First-principles data

At the r2SCAN level, Al2 C3 Nb5 (R-3m) shows a mean Bader basin volume (Nb) of 13.9 Å³, a mean Bader basin volume (Al) of 17.9 Å³ and a mean Bader basin volume (C) of 11.1 Å³.

According to r2SCAN, In1 N1 Zr3 (P-1) has a mean Bader basin volume (Zr) of 17.7 Å³, a mean Bader basin volume (In) of 27.8 Å³ and a mean Bader basin volume (N) of 12.3 Å³.

According to r2SCAN, Au1 Ge1 Mg2 Sr1 (I4mm) has a mean Bader basin volume (Sr) of 20.2 Å³, a mean Bader basin volume (Mg) of 7.5 Å³, a mean Bader basin volume (Au) of 41.9 Å³ and a mean Bader basin volume (Ge) of 39.4 Å³.

According to r2SCAN, Cu1 Mg7 (P-6m2) has a mean Bader basin volume (Mg) of 11.3 Å³ and a mean Bader basin volume (Cu) of 43.0 Å³.

According to r2SCAN, Al2 Pd3 Zn3 (P-62m) has a mean Bader basin volume (Pd) of 20.5 Å³, a mean Bader basin volume (Zn) of 13.6 Å³ and a mean Bader basin volume (Al) of 7.0 Å³.

At the r2SCAN level, In2 O6 W1 (P212121) shows a mean Bader basin volume (In) of 11.7 Å³, a mean Bader basin volume (W) of 8.5 Å³ and a mean Bader basin volume (O) of 13.1 Å³.

At the r2SCAN level, Ba1 Hf3 N4 (P63/mmc) shows a mean Bader basin volume (Ba) of 21.1 Å³, a mean Bader basin volume (Hf) of 11.1 Å³ and a mean Bader basin volume (N) of 13.3 Å³.

At the r2SCAN level, Dy1 Ga1 Zn1 (P63/mmc) shows a mean Bader basin volume (Dy) of 17.6 Å³, a mean Bader basin volume (Zn) of 18.9 Å³ and a mean Bader basin volume (Ga) of 23.1 Å³.

At the r²SCAN+rVV10 level, ordered Rb0.5K0.5S (P-62m) shows a mean Bader basin volume (Rb) of 29.3 Å³, a mean Bader basin volume (K) of 22.6 Å³ and a mean Bader basin volume (S) of 35.9 Å³.

According to r2SCAN, Ag2 F4 O2 W1 (Pbcn) has a mean Bader basin volume (Ag) of 19.8 Å³, a mean Bader basin volume (W) of 9.0 Å³, a mean Bader basin volume (O) of 15.0 Å³ and a mean Bader basin volume (F) of 14.3 Å³.

According to r2SCAN, Pt4 Sb3 Sn1 (Pmm2) has a mean Bader basin volume (Pt) of 21.3 Å³, a mean Bader basin volume (Sn) of 18.5 Å³ and a mean Bader basin volume (Sb) of 20.6 Å³.

At the r²SCAN+rVV10 level, C10H8MnN6O4S2 (P-1) shows a mean Bader basin volume (Mn) of 9.3 Å³, a mean Bader basin volume (C) of 10.3 Å³, a mean Bader basin volume (O) of 14.5 Å³, a mean Bader basin volume (N) of 12.5 Å³, a mean Bader basin volume (H) of 5.1 Å³ and a mean Bader basin volume (S) of 30.3 Å³.